Within r2SCAN, from the Fermi surface, ScTi4N4 (I4/m) is found to have an average plasma frequency ω_p of 3.73 eV.

Y6In2N (Fm-3m) was studied in r²SCAN, where its incompressibility equals 63 GPa.

Within Boltzmann equation in r2SCAN+rVV10, with Ag's mass set to 63.5, Ag2InGaTe4 (I-4) (temperature: 300, mass of: Ag, mass: 63.5) is found to have an off-diagonal share of the phonon thermal conductivity at 300 K from r2SCAN Boltzmann transport with one atomic species assigned a different mass of 5.11 %, a four-phonon contribution to the total scattering rate of heat-carrying phonons at 300 K with one element's mass modified (BTE, r2SCAN) of 28.2 %, a phonon mean free path at 50% cumulative lattice thermal conductivity at 300 K (BTE, r2SCAN, one element's mass changed) of 46.8 nm, a κ_ph,a (300 K, r2SCAN BTE, modified mass for one atomic species) of 1.89 W m⁻¹ K⁻¹, a b-axis lattice thermal conductivity at 300 K (BTE, r2SCAN) with the atomic mass of one element changed of 1.89 W m⁻¹ K⁻¹ and a phonon thermal conductivity in the c direction at 300 K from the BTE with r2SCAN force constants and one element assigned a different mass of 1.74 W m⁻¹ K⁻¹.

Y3Hf2N4 (No. 164) was studied in r²SCAN, where its hyperbolic bandwidth equals 0.00 eV, its C*_ab equals 31, its CIELAB lightness equals 83, its CIELAB red–green component equals -4, its colour coordinate b* equals 30 and its minimum ħω_p over polarizations equals 2.34 eV.

Ba5Si8O21 (No. 15) was studied in r2SCAN0, where its electronic dielectric constant equals 2.52, its frequency of the lowest Γ-point optical mode equals -55 cm⁻¹ and its maximum zone-center phonon frequency with LO-TO splitting equals 1237 cm⁻¹.

Cs2Li2GeO4 (No. 2) was studied in Boltzmann equation in r2SCAN, where its coherence fraction κ_C/(κ_P + κ_C) at 300 K from r2SCAN BTE calculations equals 23.49 %, its r2SCAN Boltzmann-transport lattice thermal conductivity anisotropy (highest/lowest direction) at 300 K equals 1.78, its minimum over directions of the lattice thermal conductivity κ_l at 300 K from r2SCAN Boltzmann transport equals 0.73 W m⁻¹ K⁻¹, its r2SCAN Boltzmann-equation mean phonon linewidth relative to frequency at 300 K equals 4.45 % and its avg. lattice thermal conductivity (LTC) at 300 K with the r2SCAN meta-GGA equals 1.07 W m⁻¹ K⁻¹.

Within isotropic Eliashberg theory in r2SCAN, Rh3In (No. 194) is found to have an isotropic Migdal–Eliashberg critical temperature of 0.0 K.

BaPt3Si (No. 99) was studied in r²SCAN, where its product of bulk resistivity and electron mean free path equals 33.8 10⁻¹⁶ Ω m², its ρλ figure of merit along the optimum axis equals 30.1 10⁻¹⁶ Ω m², its (ρλ)_max (worst axis) equals 36.0 10⁻¹⁶ Ω m² and its current spin polarisation (positive for majority spin) equals 0.00 %.

Within r²SCAN, Cd3Ga2Te6 (C2) is found to have a κ_lat along the a axis at 300 K from the phonon Boltzmann equation in r2SCAN of 2.40 W m⁻¹ K⁻¹, a lattice contribution to the thermal conductivity along b at 300 K (Boltzmann transport, r2SCAN meta-GGA) of 2.47 W m⁻¹ K⁻¹, a lattice contribution to the c-axis thermal conductivity at 300 K from Boltzmann transport theory at the r2SCAN level of 2.82 W m⁻¹ K⁻¹, a Λ_50 at 300 K (phonon BTE, r2SCAN) of 94.6 nm, an average lattice thermal conductivity κ_L at 300 K without isotope scattering (Boltzmann transport equation, r2SCAN) of 2.63 W m⁻¹ K⁻¹ and a τ_4ph⁻¹/τ_tot⁻¹ for heat-carrying modes (r2SCAN-BTE, T = 300 K) of 12.5 %.

Sc2CoGe2 (P4/mbm) was studied in r²SCAN, where its net magnetization equals 0.2 μ_B/atom.

Sr4Cu2O7 (No. 14) was studied in AMSET without the carriers' screening of phonons (r2SCAN's bands fitted to HSE06's, with spin-orbit coupling), where its relative contribution of polar optical phonons to hole scattering in the pure crystal at 300 K equals 99 %, its best-to-worst-axis S²σ ratio at 300 K from AMSET, at the hole concentration that maximises the best-axis S²σ equals 6.4, its maximum p-type power factor along the best axis at 300 K from AMSET equals 4.9 μW/(cm K²), its p-type conductivity at p = 10¹⁹ cm⁻³ and 300 K (AMSET) equals 10 S/cm and its hole mobility at p = 10¹⁹ cm⁻³ and 300 K (AMSET) equals 6 cm2/V·s.

Within r2SCAN, from the Fermi surface, Li8SrAl4 (I4/mmm) is found to have an average plasma frequency ω_p of 4.38 eV.

Within G0W0@r2SCAN, ReRu3 (P63/mmc) is found to have an excited-electron lifetime at 2 eV from one-shot GW of 9.0 fs, an electron IMFP at 2 eV (G0W0) of 3.04 nm, an electron IMFP at 5 eV (G0W0) of 1.8 nm, a G0W0 hole lifetime at 2 eV of 8.3 fs and a hole IMFP at 2 eV (G0W0) of 2.8 nm.

potassium thioantimonite (K3SbS3) (No. 198) was studied in r2SCAN+rVV10, where its E_f equals -1.2 eV/atom.

Within G0W0@PBEsol, FeNi5 (No. 65) (start: PBEsol) is found to have an inelastic lifetime τ of 2 eV electrons from PBEsol-based G0W0 of 3.4 fs, a hot-electron inelastic scattering length at 2 eV by G0W0 starting from PBEsol of 3.3 nm, an inelastic lifetime τ of 2 eV holes from PBEsol-based G0W0 of 1.9 fs, a hole inelastic mean free path at 2 eV (G0W0 on top of PBEsol) of 0.4 nm, a hot-electron inelastic scattering length at 5 eV by G0W0 starting from PBEsol of 1.7 nm and a ratio of majority-spin to minority-spin electron inelastic mean free paths at 2 eV (G0W0 on PBEsol) of 7.8.

Within r2SCAN+rVV10, BiIn2Se3 (No. 71) is found to have a cell volume per atom of 27 Å^3/atom.

Within a fit to the RPA's screening (on r2SCAN's bands), CaB2C6 (No. 42) is found to have an inverse screening length μ of 1.25 Å⁻¹.

Within r2SCAN+U+rVV10, zinc hexafluorotitanate (ZnTiF6) (No. 148) is found to have an incompressibility of 31 GPa.

the cubic perovskite potassium niobate (211) surface was studied in r²SCAN, where its ionisation energy equals 6.4 eV.

Hg8Bi (No. 2) was studied in r2SCAN+rVV10, where its theoretical energy gap equals 0.0 eV.

Within Boltzmann equation in r2SCAN, Ga4GeSb2Te (No. 121) is found to have a coherence fraction κ_C/(κ_P + κ_C) at 300 K from r2SCAN BTE calculations of 0.77 %, a r2SCAN Boltzmann-transport lattice thermal conductivity anisotropy (highest/lowest direction) at 300 K of 1.08, a minimum over directions of the lattice thermal conductivity κ_l at 300 K from r2SCAN Boltzmann transport of 12.41 W m⁻¹ K⁻¹, a r2SCAN Boltzmann-equation mean phonon linewidth relative to frequency at 300 K of 0.72 %, a directionally averaged lattice thermal conductivity κ_L at 300 K from the r2SCAN phonon BTE of 13.05 W m⁻¹ K⁻¹ and a r²SCAN κ_l,avg at T = 300 K and grain size d = 20 nm of 2.77 W m⁻¹ K⁻¹.

TaNi4Al3 (P4/mmm) was studied in r2SCAN+rVV10, where its cell volume per atom equals 12 Å^3/atom.

Within GW (G0W0@r2SCAN), GaGeTe (R-3m) (start: r²SCAN) is found to have a theoretical energy gap of 1.1 eV.

Ta5W2 (No. 166) was studied in r²SCAN, where its hyperbolic bandwidth equals 0.00 eV, its C*_ab equals 1, its CIELAB lightness equals 75.7, its CIELAB red–green component equals 0.00, its colour coordinate b* equals 0.0 and its minimum ħω_p over polarizations equals 5.93 eV.

ZrTe4 (No. 124) was studied in r²SCAN, where its net magnetization equals 0.0 μ_B/atom.

Within G0W0@r2SCAN, VWNi6 (No. 25) is found to have an excited-electron lifetime at 2 eV from one-shot GW of 4.5 fs, an electron IMFP at 2 eV (G0W0) of 1.3 nm, an electron IMFP at 5 eV (G0W0) of 1.1 nm, a G0W0 hole lifetime at 2 eV of 3.7 fs and a hole IMFP at 2 eV (G0W0) of 0.5 nm.

Within r²SCAN, the Ca3Ta2O8 (100) surface (No. 88) is found to have a surface formation energy of 0.9 J/m2.

Within r²SCAN, Pd3Te2 (Cmcm) is found to have an elastic shear modulus of 28 GPa and a Young's modulus (Y) of 77 GPa.

double perovskite Ca2AlTaO6 was studied in r²SCAN, where its cell volume per atom equals 11 Å^3/atom.

Mg2ZnTe3 (Cc) was studied in evGW0, where its theoretical energy gap equals 3.6 eV.

Within r2SCAN+D4, Ge2As2Te5 (No. 164) is found to have an elastic shear modulus of 27 GPa and a Young's modulus (Y) of 66 GPa.

Within r2SCAN+rVV10 with the gap of HSE06, with independent particles, half-Heusler titanium nickel tin (No. 216) is found to have a film extinction coefficient at 193 nm of 2.33 and an optical constant n of the film at a wavelength of 193 nm of 1.93.